At the r2SCAN meta-GGA level, Sc5AsSe4 in Immm, No. 71 shows a modulus of rigidity of 49 GPa and an E of 125 GPa.
At the r2SCAN+D4 level, Bi2O2BrCl in P4mm, No. 99 shows a modulus of rigidity of 29 GPa and an E of 71 GPa.